Calculated properties

## trigonal Zr(HPO$_{3}$)$_{2}$ (P-3m1)
vdW-DF3-opt2 results
highest vibration at Γ, without the longitudinal shift: 2447 cm⁻¹
strongest Raman line between 700 and 1400 cm⁻¹: 1034 cm⁻¹

## rhombohedral Ca$_{2}$Zn$_{2}$Br (R-3m)
r²SCAN+rVV10 results
net moment: 0.00 μB/atom